Computed values

Formula & Space group & Functional & Remark & Atomic volume [Å³/atom] \\
\hline
monoclinic Zn$_2$SnSiN$_4$ & #7 & PBEsol & - & 11.8 \\
SeS11 & C2 & PBE+D3(BJ) & doubtful & 23.9 \\